First-principles data

Q: What does PBEsol on r2SCAN geometries give for Mn_Au at the (111) intrinsic stacking fault in Au (gold) (Fm-3m) (remark: not checked against measurements)?
A: The segregation energy at the site closest to the fault plane (negative = bound) is 0.023 eV and the segregation energy at the lowest-energy site near the fault (negative = bound) is 0.000 eV.